Simulation summary

PBEsol run on RhCo3 [No. 194] finished: magnetic moment per atom = 1.41 μB/atom